Computed values

Within DFT-HSE06, Cu2ZnSnS2Se2 in P1 (P1 order with 67% unlike pairs) is found to have a calculated VBM–CBM gap of 1.09 eV.

Sn2GeSi5 in Imm2 was studied in DFT-PBEsol, where its v_L (polycrystal) equals 5.704 km/s, its v_t (polycrystal) equals 3.305 km/s and its Θ_D (elastic) equals 380.1 K.

Within DFT (LDA), Ag6 Co1 in No. 166 is found to have a net spin moment of 0.23 μB/atom.

Hf4ZrS10 in P-3m1 was studied in DFT-HSE06, where its calculated VBM–CBM gap equals 1.62 eV.